* thermal ALD of Ti5Si3 on Si/Ti-terminated Ti5Si3(0001) from TiCpCl3, then SiH3N(CH3)2, doses: 10 Pa for 2 s then 100 Pa for 10 s, with 5 s purges: a mean-field microkinetic model on optB88-vdW//rev-vdW-DF2 (worse than guessing on published processes) (remark: this model missed its lab check; the model has no sink for the precursor's carbon, so any that stays limits growth; no growth of Ti5Si3, with solid SiC favoured; that may be false, as this functional puts deposition too far uphill) net Si growth per cycle (300 °C) 0.00 atoms/nm², net Ti growth per cycle (300 °C) 0.00 atoms/nm², net Si growth per cycle (400 °C) 0.00 atoms/nm², net Ti growth per cycle (400 °C) 0.00 atoms/nm²
* thermal ALD of TiSi2 on Si/Ti-terminated C54-TiSi2(131) (axes a < b < c) from TiCpCl3, then SiH3CH3, doses: 10 Pa for 2 s then 100 Pa for 10 s, with 5 s purges: a mean-field microkinetic model on r2SCAN+rVV10//rev-vdW-DF2 (worse than guessing on published processes) (remark: this model missed its lab check; the model has no sink for the precursor's carbon, so any that stays limits growth; saturation is unsure, as dense layers rebuild the surface; no growth of TiSi2, with solid C favoured; that may be false, as this functional puts deposition too far uphill) net Si growth per cycle (400 °C) 0.00 atoms/nm², net Ti growth per cycle (400 °C) 0.00 atoms/nm²
* thermal atomic layer deposition of ZrSi2 on Si-terminated ZrSi2(021) (cell setting c < a < b) using ZrBr4 followed by Si2H6, doses: 10 Pa for 2 s then 100 Pa for 10 s, with 5 s purges: a mean-field microkinetic model on RPBE//rev-vdW-DF2 (worse than guessing on published processes) (remark: this model missed its lab check; some by-products' volatility is assumed; no growth of ZrSi2; that may be false, as this functional puts deposition too far uphill) net Si growth per cycle (400 °C) 0.013 atoms/nm², net Zr growth per cycle (400 °C) 0.012 atoms/nm²